When Ba4HfBi4 (space group P-43n) is calculated with r2SCAN+rVV10, the V/N is 43 Å3/atom.
When Al5KSb4Te2 (space group I-4m2, no. 119) is calculated with the study of doping limits (r2SCAN+rVV10, against HSE06's band edges), the VBM-referenced Fermi energy at the hole-doping limit is -0.06 eV, the CBM energy minus n-type Fermi-level pinning energy is 0.13 eV and the lower of the n-type and p-type doping limits is -0.06 eV.
When Ag2ZnSiTe4 (space group I-4) is calculated with DFT-HSE06, the calculated minimum direct band gap is 1.52 eV and the calculated electronic band gap Eg with SOC included is 1.30 eV.
When MoLiO3 (space group P-1, no. 2) (against: TiO2) is calculated with G₀W₀@r2SCAN, the calculated Eg (G0W0) is 2.47 eV.
When Cu6Ge5O18S (space group P1, no. 1) is calculated with r2SCAN+U, the net spin moment is 0.0 μ_B/atom.
We ran DFT-r2SCAN on W2TaB3 (space group Cmcm, no. 63) and found that its formation energy per atom is -0.5 eV/atom.
When SnTi2B3 (space group P-3m1, no. 164) is calculated with DFT-r2SCAN, the V/N is 12 Å3/atom.
When MoC (space group I41md, no. 109) is calculated with DFT-r2SCAN, the compression modulus is 367 GPa.
When LiNaSiB3 (space group P-3m1, no. 164) is calculated with DFT-HSE06, the calculated electronic band gap is 2.0 eV.
We ran r2SCAN+rVV10 on ScCuBaRaO3Te (space group P4mm, no. 99) and found that its calculated electronic band gap is 1.6 eV.
We ran DFT-r2SCAN on the (11-24) surface plane of AlAuTi (space group P63/mmc, no. 194) and found that its E_vac − EF is 4.2 eV.
We ran DFT-r2SCAN on the (210) surface of Ta6NiRh (space group Pm-3) (no spin) and found that its surface energy per unit area is 3.0 J m⁻².
When B5AsP4 (space group I-4m2, no. 119) is calculated with r2SCAN+rVV10, the compression modulus is 166 GPa.
We ran the study of doping limits (r2SCAN+rVV10, against HSE06's band edges) on B2AsP (space group I-42d, no. 122) and found that its CBM energy minus n-type Fermi-level pinning energy is -0.31 eV and its VBM-referenced Fermi energy at the hole-doping limit is -0.95 eV.
When IrMn11Se12 (space group C2/m, no. 12) is calculated with r2SCANh, the V/N is 20 Å3/atom.
We ran r2SCAN+rVV10 on Nb3CsO6 (space group Cm, no. 8) and found that its shear modulus of elasticity is 31 GPa and its Young's modulus (Y) is 80 GPa.